{"formula": "YCoHfN3", "sg": "C2/m", "xc": "r2SCANh", "magnetization M [μB/atom]": 0.0}
{"formula": "SnNb2O7", "sg": "Cm", "xc": "DFT (r2SCAN)", "magnetization M [μB/atom]": 0.0}
{"formula": "Fe3InO6", "sg": "Cm", "xc": "r2SCAN+U", "mass density [g/cm³]": 5.28}
{"formula": "KGaSe2", "sg": "Cmc21", "case": "NSP calculation", "xc": "DFT (r2SCAN)", "mass density [g/cm³]": 3.03, "cohesive energy E_c [eV per atom]": 3.21}